Formula & Space group & Method & Density [g/cm³] & Energy above competing phases [meV/atom] & Cohesive energy [eV/atom] & States at Fermi level [per eV per atom] \\
\hline
ReNi$_2$Ir & I$\bar{4}$m2 & GGA-PBE & 16.17 & 5 & 6.27 & 0.88 \\